Computed values

H2InBr5 (P1) / rVV10 / direction-averaged hole mass m_h (harmonic mean) 1.012 m₀ / polycrystalline shear modulus in the Voigt-Reuss-Hill approximation 5.15 GPa / Young's modulus E in the Hill approximation 13.20 GPa / ν_H 0.282
MgSbAs (Pna21) / r2SCAN / direction-averaged hole mass m_h (harmonic mean) 0.506 m₀ / maximum phonon frequency at Γ (simulation cell) 300.8 cm^-1 / alloy formation enthalpy from the Pna21 parent compounds MgSb2 and MgAs2 11.24 meV atom⁻¹
ordered Cd0.5Hg0.5S0.25Se0.75 (P3m1) / mTASK / direction-averaged hole mass m_h (harmonic mean) 0.210 m₀
PbMgSe2 (R3m) / r2SCAN+rVV10 / direction-averaged hole mass m_h (harmonic mean) 0.870 m₀
BaMg2Bi2 (I4/mmm) / r2SCAN / direction-averaged hole mass m_h (harmonic mean) 0.184 m₀
CdZn4S2Te3 (R3m) / r2SCAN+SOC / direction-averaged hole mass m_h (harmonic mean) 0.232 m₀
ordered FrCs0.5Rb0.5PtH2 (Amm2) / BEEF-vdW (remark: doubtful) / direction-averaged hole mass m_h (harmonic mean) 1.268 m₀
NaTl2NbSe4 (I-42m) / PBEsol / direction-averaged hole mass m_h (harmonic mean) 0.455 m₀ / polycrystalline shear modulus in the Voigt-Reuss-Hill approximation 6.54 GPa / Young's modulus E in the Hill approximation 18.02 GPa / elastic tensor component C11 50.19 GPa / elastic tensor component C12 14.42 GPa
MgSc2Se2Te2 (P1) / PBEsol (remark: doubtful) / direction-averaged hole mass m_h (harmonic mean) 2.910 m₀
ordered Ga0.4Sc0.6N (R3m) / PBEsol / direction-averaged hole mass m_h (harmonic mean) 0.793 m₀
ordered Zn0.5Cd0.5S0.25Te0.75 (C2) / HSE06 / direction-averaged hole mass m_h (harmonic mean) 0.268 m₀ / polycrystalline shear modulus in the Voigt-Reuss-Hill approximation 20.24 GPa / Young's modulus E in the Hill approximation 53.24 GPa / maximum phonon frequency at Γ (simulation cell) 277.6 cm^-1 / alloy formation enthalpy from the I-42m parent compounds Zn4STe3 and Cd4STe3 3.631 meV atom⁻¹ / ν_H 0.315
KYIn2I2Cl4 (P1) / r2SCAN / direction-averaged hole mass m_h (harmonic mean) 1.043 m₀ / maximum phonon frequency at Γ (simulation cell) 253.4 cm^-1
CaGa2O4 (P21/m) / LDA (remark: doubtful) / direction-averaged hole mass m_h (harmonic mean) 1.478 m₀
K6O2Te (P-31m) / MVS (remark: doubtful) / direction-averaged hole mass m_h (harmonic mean) 9.177 m₀
ordered Rb0.5K0.5O (C2/c) / LDA (remark: doubtful) / direction-averaged hole mass m_h (harmonic mean) 4.121 m₀
BaSrMgP2 (Cmc21) / mBEEF / direction-averaged hole mass m_h (harmonic mean) 0.536 m₀
CsRb2AsF6 (R3) / PBEsol / direction-averaged hole mass m_h (harmonic mean) 2.522 m₀ / polycrystalline shear modulus in the Voigt-Reuss-Hill approximation 8.59 GPa / Young's modulus E in the Hill approximation 23.11 GPa / elastic tensor component C11 40.66 GPa / elastic tensor component C12 25.56 GPa
magnesium titanate (MgTiO3) (C2/m) / LDA / direction-averaged hole mass m_h (harmonic mean) 2.427 m₀
Hg3PClI2 (Pm) / SCAN+rVV10 / direction-averaged hole mass m_h (harmonic mean) 0.220 m₀
Ga4BAs5 (R3m) / r2SCAN (remark: doubtful: the gap is so narrow that the bands may be inverted) / direction-averaged hole mass m_h (harmonic mean) 0.110 m₀
MgBe2Se3 (Cc) / r2SCAN / direction-averaged hole mass m_h (harmonic mean) 0.488 m₀ / polycrystalline shear modulus in the Voigt-Reuss-Hill approximation 35.82 GPa / Young's modulus E in the Hill approximation 91.44 GPa / ν_H 0.276 / longitudinal sound speed in the polycrystalline material 5.466 km s⁻¹
InNbF6 (Fm-3m) / PBEsol / direction-averaged hole mass m_h (harmonic mean) 1.016 m₀ / polycrystalline shear modulus in the Voigt-Reuss-Hill approximation 3.33 GPa / Young's modulus E in the Hill approximation 9.35 GPa / elastic tensor component C11 34.32 GPa / elastic tensor component C12 6.63 GPa
strontium aluminate (SrAl2O4) (Ama2) / PBEsol (remark: doubtful) / direction-averaged hole mass m_h (harmonic mean) 1.969 m₀
BaZrAsPO8 (Cm) / PBEsol (remark: doubtful) / direction-averaged hole mass m_h (harmonic mean) 4.275 m₀
NaKSe (P4/nmm) / LDA / direction-averaged hole mass m_h (harmonic mean) 1.472 m₀
Pb2AlNbO6 (Fm-3m) / r2SCAN / direction-averaged hole mass m_h (harmonic mean) 0.454 m₀
Li12Bi3Sb (Pm-3m) / PBEsol / direction-averaged hole mass m_h (harmonic mean) 0.229 m₀ / polycrystalline shear modulus in the Voigt-Reuss-Hill approximation 24.50 GPa / Young's modulus E in the Hill approximation 58.20 GPa / maximum phonon frequency at Γ (simulation cell) 379.1 cm^-1 / alloy formation enthalpy from the Fm-3m parent compounds Li3Sb and Li3Bi 1.081 meV atom⁻¹ / ν_H 0.188
CaOsO4 (I41/a) / r2SCAN+rVV10 / direction-averaged hole mass m_h (harmonic mean) 4.981 m₀ / maximum local spin moment 0.807 Bohr magnetons
BaSr2S3 (Immm) / r2SCAN / direction-averaged hole mass m_h (harmonic mean) 0.589 m₀
RbHgBiCl6 (P312) / PBEsol (remark: doubtful) / direction-averaged hole mass m_h (harmonic mean) 7.921 m₀
BeCd2Se3 (P3m1) / PBEsol / direction-averaged hole mass m_h (harmonic mean) 0.262 m₀ / polycrystalline shear modulus in the Voigt-Reuss-Hill approximation 18.69 GPa / Young's modulus E in the Hill approximation 50.46 GPa / elastic tensor component C11 76.11 GPa / elastic tensor component C12 39.71 GPa
As4O2SeS3 (P1) / rMGGAC / direction-averaged hole mass m_h (harmonic mean) 0.680 m₀